First-principles data

[DFT-r2SCAN] Sr2LaMoO5N [Cmc21]: magnetic moment = 0.0 μ_B/atom
[DD-r2SCANH with spin-orbit coupling] gallium sesquisulfide [Imm2]: energy by which the lowest direct gap exceeds the band gap with the DD-r2SCANH functional = 0.01 eV
[DFT-r2SCAN] NaNi17CuIn36Sn5(010) [P1] (remark: on the NaIn3 side of (010), C next to Ni, O to In and Na): activation barrier E_a for dissociative adsorption of CO2(g) calculated with the r2SCAN functional = 0.19 eV, dissociation barrier of adsorbed CO2 (r2SCAN) = 0.73 eV, TS energy for CO2 bond scission calculated with the r2SCAN meta-GGA = 0.19 eV, r²SCAN co-adsorption energy of adjacent CO2 fragments = -0.68 eV
[DFT-r2SCAN] Ti2V4Ge3C4 [P-6m2]: formation energy = -0.6 eV atom⁻¹